HSE06 ΔSCF on r2SCAN geometries predicts that Cl on O's site next to a vacancy of O in monoclinic ZrO2 [P21/c] (charge +1, on the O site with 3 Zr at 2.05 to 2.16 Å, atom: Cl with 4 Zr at 2.48 to 2.72 Å and 7 O at 2.58 to 3.06 Å, part of the defect) (remark: such values missed their lab check, which had only other elements) has a Cl 2p BE shift referenced to the chlorine-on-oxygen defect with charge +1 of 0.10 eV.